Simulation summary

HSE06 run on Pr2SiO4(CN2) (P-1), (010) surface, ending in N over O, from the bulk band edges (remark: 4f levels left out) finished: valence band maximum below the vacuum level = 6.52 eV
r²SCAN run on V0.5Ti0.5N (Fm-3m), random solid solution finished: ΔE_mix = -17.3 meV/atom, enthalpic interaction parameter = -0.138 eV per shared site, calculated density = 5.68 g/cm^3, unit-cell volume increase over the Vegard value = 0.7 %
r²SCAN+rVV10 run on triclinic GaS2 (P-1) finished: exfoliation energy = 16.3 meV Å⁻², E_exfoliation = 74 meV/atom, monolayer ionization energy = 5.33 eV, depth of the monolayer conduction band minimum below the vacuum level = 3.64 eV, monolayer thickness between outermost atomic centers = 2.78 Å
RPA+ on HSE06's orbitals run on zinc blende GaP, diffusion of interstitial Ar, neutral charge state finished: activation energy for 3D migration = 0.91 eV
r²SCAN run on tetragonal Sc3Mg2 (100) surface (P4/mmm), top layer 5 Sc, then ScMg4 and, on the other side, top layer ScMg4, then 5 Sc finished: averaged surface energy E_surf = 1.15 J/m², average tensile surface stress (τ_11 + τ_22)/2 = 1.5 N/m
r²SCAN with HSE06 band edges run on La2MgNiO6 (R-3), Mg on La's site, in the growth that favours it most finished: E_form at the VBM (q = +1) = 2.75 eV, E_form at the VBM (q = -1) = 4.01 eV
r²SCAN run on SrHfV2O8 (C2/m), (11-2) surface, ending in O over O finished: surface energy γ = 0.61 J/m²
HSE06 run on W(Te0.75Se0.25)2 (P6_3/mmc), random solid solution finished: calculated band gap E_g = 1.32 eV
r²SCAN with HSE06 band edges run on La4Zr3O12 (P1), La on Zr's site, site 1a at 0.84 0.7 0.46 (remark: further charges may be stable) finished: no. of unpaired electrons for defect charge +1 = 0.00, no. of unpaired electrons for defect charge 0 = 1, no. of unpaired electrons for defect charge -1 = 0.00
HSE06 run on YOF (R-3m), Ru migration by the interstitial mechanism, rhombohedral, charge +1, unpaired electrons: 1 (remark: The lowest form's or the saddle's largest moves, in the smaller cell and then in HSE06, add up to over 0.8 Å, so HSE06's value is less sure) finished: migration barrier within the (0 0 1) plane = 3.25 eV
r²SCAN run on monoclinic Ti(CO3)2 (011) surface (P2_1/c), top layer O (out of CO), then C (out of CO) and O, from the bulk band edges finished: valence band maximum below the vacuum level = 8.81 eV
HSE06 run on cubic MgZn7Se8 (F-43m), La replacing Mg (La_Mg) finished: ε(1+/0) − E_v = 2.47 eV, E_c − ε(1+/0) = 0.02 eV
r²SCAN run on cubic Ti3W (Fm-3m), aluminum dissolved at low concentration (remark: it replaces W; with a chemical potential of -0.11 eV for the replaced atom) finished: heat of solution with respect to the pure elemental solute = -1.55 eV
HSE06 run on Sb2S3 (P21/m), (101) surface, ending in S over Sb, from the bulk band edges finished: valence band maximum below the vacuum level = 5.39 eV
r²SCAN run on w-AlN, C-vacancy pair (C_N–V_Al) (remark: C_N–v_Al(-4) may not be converged; C_N–v_Al can rearrange into a lower defect) finished: ε(3−/4−) − E_v = 4.20 eV
r²SCAN+U run on perovskite KNiF3 (210) surface, top layer NiF2, then KF, from the bulk band edges finished: electron affinity = 1.96 eV
r²SCAN with HSE06 band edges run on mullite-type Bi2Al4O9, Si replacing Al (Si_Al), Wyckoff position 4h (0.15, 0.66, 0.5), at the chemical potential limit most favourable to the defect (remark: further charges may be stable) finished: defect formation enthalpy with the Fermi energy at midgap = -0.22 eV
r²SCAN run on hexagonal CePdTl (0001) surface (P-62m), top layer Pd2Tl3, then Ce3Pd and, on the other side, top layer Ce3Pd, then Pd2Tl3 finished: averaged surface energy E_surf = 1.11 J/m², average tensile surface stress (τ_11 + τ_22)/2 = 0.8 N/m
HSE06 run on orthorhombic Y3TaO7 (011) surface (C222_1), top layer 2 O, then O, from the bulk band edges finished: valence band maximum below the vacuum level = 7.27 eV
r²SCAN run on monoclinic Ge5Se6 (131) surface (C2/m), top layer Ge3Se3 (out of Ge5Se6), then Ge5Se6 finished: work function = 4.82 eV
HSE06 run on monoclinic Cd2Ge2AsP3 (11-1) surface (C2), top layer P, then CdGe, from the bulk band edges finished: valence band maximum below the vacuum level = 5.38 eV
HSE06 run on beta-K2SO4-type Ba2SiO4, Si self-interstitial (Si_i) finished: no-phonon line energy for hole trapping by the defect in charge state +1 = 3.70 eV, Franck–Condon relaxation energy on hole trapping by the +1 charge state = 1.64 eV, free-to-bound emission peak (radiative hole capture, initial q = +1) = 2.06 eV, FWHM at room temperature of the luminescence from hole capture by a centre of charge +1 = 0.77 eV
r²SCAN+U run on Sr0.375Ca0.625V3O7 (Pnma), random solid solution finished: mean nearest-neighbor Sr–O bond distance = 2.53 Å, mean nearest-neighbor Ca–O bond distance = 2.43 Å
r²SCAN with HSE06 band edges run on wurtzite GaN (P63mc), Se on N's site, in the growth that favours it most (remark: further charges may be stable) finished: E_form at the VBM (q = +1) = 0.45 eV, E_form at the VBM (q = 0) = 3.62 eV